Q: What does rev-vdW-DF2 give for CH₃N(C)CHC on Ni(111)?
A: The shortest C–Ni bond length between adsorbate and surface is 1.85 angstrom, the intra-adsorbate C–C bond length is 1.39 angstrom, the d_max(C-H) within the adsorbate is 1.10 angstrom and the d_max(C-N) within the adsorbate is 1.46 angstrom.

Q: What does rev-vdW-DF2 give for Cp adsorbed on Al/Ni-terminated NiAl(110) precovered with 2.4 Ni(Cp) per nm² (A = 1.64 nm²)?
A: The shortest C–Ni bond length between adsorbate and surface is 2.09 angstrom, the shortest C–Al bond length between adsorbate and surface is 2.16 angstrom and the longest intra-adsorbate C-C bond length is 1.48 angstrom.

Task: estimate the rev-vdW-DF2 result for Cp adsorbed on Ni-terminated δ-Ni2Si(100) (axes b < a < c).
Answer: shortest C–Ni bond length between adsorbate and surface 2.07 angstrom and longest intra-adsorbate C-C bond length 1.46 angstrom